Computed values

At the r2SCAN level, SrCoN2 (space group Cmce, #64) shows a density of 5.228 g/cm^3, an average nearest-neighbor distance of 1.952 Å, an a-axis lattice constant of 5.504 Å, a lattice constant b of 11.01 Å, a unit-cell parameter c of 7.319 Å and an average distance from Co to its 4 nearest neighbors of 1.796 Å.

According to PBEsol, Co4PdPt2Mn2 (space group C2/m, #12) has a density of 12.38 g/cm^3, an average nearest-neighbor distance of 2.519 Å, an a-axis lattice constant of 11.09 Å, a lattice constant b of 3.629 Å, a unit-cell parameter c of 5.925 Å and an interaxial angle β in the conventional cell of 108.5 deg.